First-principles data

When Zr diffusing by the vacancy mechanism in trigonal ditantalum nitride (Ta₂N) (space group P3̄1m, no. 162) (Ta sublattice, paired with V_Ta, rich limits at the elemental references or the onset of spontaneous vacancy formation, other compounds not considered) is calculated with optB86b-vdW on r²SCAN geometries (remark: the same calculation in r2SCAN missed its lab check; diffusion in real samples may be far faster), the activation energy of diffusion with equilibrium vacancies (Ta-rich) is 6.18 eV and the activation energy of diffusion with equilibrium vacancies (N-rich) is 4.63 eV.
When Y diffusing by the vacancy mechanism in cubic TiRu (space group Pm3̄m, no. 221) (Ti sublattice, paired with V_Ti, rich limits at the elemental references or the onset of spontaneous vacancy formation, other compounds not considered) is calculated with RPBE on r²SCAN geometries (remark: the same calculation in r2SCAN missed its lab check; an upper bound; diffusion in real samples may be far faster), the activation energy of diffusion with equilibrium vacancies (Ru-rich) is 4.16 eV and the activation energy of diffusion with equilibrium vacancies (Ti-rich) is 5.64 eV.
We ran RPBE on r²SCAN geometries on Sb diffusing by the vacancy mechanism in cubic tantalum carbide (TaC) (space group Fm3̄m, no. 225) (Ta sublattice, paired with V_Ta, rich limits at the elemental references or the onset of spontaneous vacancy formation, other compounds not considered) (remark: the same calculation in r2SCAN missed its lab check; diffusion in real samples may be far faster) and found that its activation energy of diffusion with equilibrium vacancies (Ta-rich) is 7.36 eV and its activation energy of diffusion with equilibrium vacancies (C-rich) is 6.95 eV.
When vanadium diffusing by the vacancy mechanism in trigonal tantalum hemicarbide (Ta₂C) (space group P3̄m1, no. 164) (Ta sublattice, paired with V_Ta, rich limits at the elemental references or the onset of spontaneous vacancy formation, other compounds not considered) is calculated with r²SCAN (remark: this method missed its lab check; diffusion in real samples may be far faster), the activation energy of diffusion with equilibrium vacancies (Ta-rich) is 8.64 eV and the activation energy of diffusion with equilibrium vacancies (C-rich) is 7.54 eV.